Crystal  Functional  Remark  Result
glassy C₅₈H₄₂ (mass density 1.944 g cm⁻³)  r2SCAN+rVV10  a learned potential made the glass; the glass is under strong stress  pressure P 11.2 GPa
glassy (Al₂O₃)₀.₅₃₅(La₂O₃)₀.₂₁₉(ZrO₂)₀.₂₄₆  r2SCAN+rVV10  a learned potential made the glass  glass-limit thermal conductivity at room temperature from Cahill's formula 1.1 W/m-K; high-temperature amorphous limit of thermal conductivity (Cahill–Pohl) 1.2 W/m-K; longitudinal acoustic velocity 5.84 km s⁻¹; shear wave speed 3.12 km s⁻¹
glassy (HfO₂)₀.₄₂₅(ZrO₂)₀.₃₂₄(La₂O₃)₀.₁₁₇(MgO)₀.₁₃₄  r2SCAN+rVV10  a learned potential made the glass  cv (harmonic, 100 K) 0.146 J/(g K); cv (harmonic, 150 K) 0.220 J/(g K); cv (harmonic, 200 K) 0.276 J/(g K); cv (harmonic, 250 K) 0.318 J/(g K); cv (harmonic, 300 K) 0.347 J/(g K); cv (harmonic, 400 K) 0.384 J/(g K)
glassy Ge₁₁Sb₂₈Te₃₀Se₃₁ (at.%)  r2SCAN with HSE06's shift  a learned potential made the glass; this method failed a lab check: Tauc gap, between like materials  calculated optical gap E_opt from Tauc extrapolation 1.035 eV